Simulation summary

- perovskite (BaTiO₃)_8 containing 1 Ba-site La and 1 O-site N, stress-free monoclinic Cm phase, most stable ordering found, pseudocubic frame with a ≤ b ≤ c: PBEsol on r2SCAN+rVV10 geometries (remark: this method missed its lab check) ε∞ along a 6.32, high-frequency dielectric constant along b 6.32, high-frequency dielectric constant along c 6.24
- Bi–K co-substituted SrHfO₃ perovskite, 1 Bi + 1 K on Sr sites in a 8-f.u. cell, lowest-energy configuration found, zero stress, space group Pm, pseudocubic axes with a ≤ b ≤ c: PBEsol on r2SCAN+rVV10 geometries (remark: this method missed its lab check) ε∞ along a 4.65, high-frequency dielectric constant along b 4.64, high-frequency dielectric constant along c 4.63
- anatase-phase TiO₂ with 1 Ti replaced by V and 1 O replaced by N in a cell of 16 formula units, minimum-energy configuration among those sampled, fully optimized, Pm symmetry, axes as in undistorted anatase, ordered a ≤ b: LDA (remark: the same calculation in PBEsol on the r2SCAN+rVV10 structure missed its lab check) ε∞ along a 7.07, high-frequency dielectric constant along b 7.01, high-frequency dielectric constant along c 6.48
- SrZrO₃ perovskite with 1 W on Zr sites and 1 strontium vacancy per 8 f.u., lowest-energy config. found, stress = 0, SG P1, pseudocubic a ≤ b ≤ c: GGA-PBEsol (remark: the same calculation in PBEsol on the r2SCAN+rVV10 structure missed its lab check) ε∞ along a 4.78, high-frequency dielectric constant along b 4.76, high-frequency dielectric constant along c 4.84
- anatase TiO2 with 4 P for Ti and 1 Ti vacancy in 12 formula units, lowest arrangement found, stress-free, space group P1, the ideal anatase cell's axes a ≤ b: LDA (remark: the same calculation in PBEsol on the r2SCAN+rVV10 structure missed its lab check; the anatase cell is partly reconstructed) ε∞ along a 4.85, high-frequency dielectric constant along b 4.82, high-frequency dielectric constant along c 4.59
- TiO₂/GeO₂ superlattice (anatase structure, (001) orientation), repeat unit of 5 then 1 cation planes, zero applied stress, space group I4̄m2, ideal anatase parent-cell axes, a ≤ b: LDA (remark: the same calculation in PBEsol on the r2SCAN+rVV10 structure missed its lab check) ε∞ along a 6.35, high-frequency dielectric constant along b 6.35, high-frequency dielectric constant along c 5.94
- B1-MgO/B1-ZnO (001) superlattice, 3/1 cation monolayers per period, no external stress, P4/mmm phase, a ≤ b in pseudocubic notation: LDA (remark: the same calculation in PBEsol on the r2SCAN+rVV10 structure missed its lab check) ε∞ along a 3.61, high-frequency dielectric constant along b 3.61, high-frequency dielectric constant along c 3.51
- anatase TiO₂ supercell of 16 formula units with 1 Pb substituting for Ti and 2 F for O, lowest-energy arrangement identified, zero stress, space group P4̄m2, ideal anatase cell setting with a ≤ b: PBEsol on r2SCAN+rVV10 geometries (remark: this method missed its lab check) ε∞ along a 6.33, high-frequency dielectric constant along b 6.33, high-frequency dielectric constant along c 6.08
- SrTiO₃ perovskite with 2 Na on Sr sites and 1 oxygen vacancy per 8 f.u., lowest-energy config. found, stress = 0, SG P1, pseudocubic a ≤ b ≤ c: PBEsol on r2SCAN+rVV10 geometries (remark: this method missed its lab check; its symmetry isn't settled) ε∞ along a 6.11, high-frequency dielectric constant along b 6.02, high-frequency dielectric constant along c 5.70
- perovskite BaTiO3 with 1 Mg for Ti and 2 La for Ba in 8 formula units, lowest arrangement found, stress-free, space group Cm, pseudocubic axes a ≤ b ≤ c: PBEsol on r2SCAN+rVV10 geometries (remark: this method missed its lab check) ε∞ along a 6.02, high-frequency dielectric constant along b 5.81, high-frequency dielectric constant along c 5.81
- TiO₂/ZrO₂ superlattice (anatase structure, (100) orientation), 2/2 SL, fully relaxed, P2/c, a, b, c as in undistorted anatase: GGA-PBEsol (remark: the same calculation in PBEsol on the r2SCAN+rVV10 structure missed its lab check) ε∞ along a 5.59, high-frequency dielectric constant along b 5.27, high-frequency dielectric constant along c 5.15
- perovskite BaZrO3 with 1 Y for Zr and 1 Ta for Zr in 8 formula units, lowest arrangement found, stress-free, space group P4/m, pseudocubic axes a ≤ b ≤ c: PBEsol on r2SCAN+rVV10 geometries (remark: this method missed its lab check) ε∞ along a 4.88, high-frequency dielectric constant along b 4.88, high-frequency dielectric constant along c 4.92
- Ruddlesden-Popper Sr4Sn3O10, stress-free, space group P21/c, the ideal Ruddlesden-Popper cell's axes a ≤ b: GGA-PBEsol (remark: the same calculation in PBEsol on the r2SCAN+rVV10 structure missed its lab check; the Ruddlesden-Popper cell can't hold tilts that may lower it) ε∞ along a 4.27, high-frequency dielectric constant along b 4.27, high-frequency dielectric constant along c 4.24
- perovskite CaTiO3 with 2 In for Ti and 1 O vacancy in 8 formula units, lowest arrangement found, stress-free, space group P1, pseudocubic axes a ≤ b ≤ c: PBEsol on r2SCAN+rVV10 geometries (remark: this method missed its lab check) ε∞ along a 5.45, high-frequency dielectric constant along b 5.25, high-frequency dielectric constant along c 5.32
- perovskite (CaTiO₃)_8 containing 2 Ca-site Na and 2 Ti-site Ta, single stress-free SQS cell, P1, axes apc ≤ bpc ≤ cpc: LDA (remark: the same calculation in PBEsol on the r2SCAN+rVV10 structure missed its lab check) ε∞ along a 5.93, high-frequency dielectric constant along b 5.91, high-frequency dielectric constant along c 5.77